formula; space group; theory; result
IrHfInO6; #102; r²SCAN; "dE_g/dP -0.5 meV/GPa; theoretical dE_g/d ln V 0.10 eV; theoretical logarithmic volume derivative of the minimum direct bandgap -0.12 eV; relative change in magnetic moment per unit volumetric strain, (dM/M)/(dV/V) 0.15; incompressibility K 216 GPa"
Fr2NpS3; C2/c; r2SCAN+rVV10; total magnetic moment per atom 0.50 μB/atom
Ga2Ir2Co2MnTi; #115; r²SCAN; theoretical Eg 0.00 eV
FeZr3Hf3Te2; #189; r²SCAN; "relative change in magnetic moment per unit volumetric strain, (dM/M)/(dV/V) 2.54; incompressibility K 120 GPa"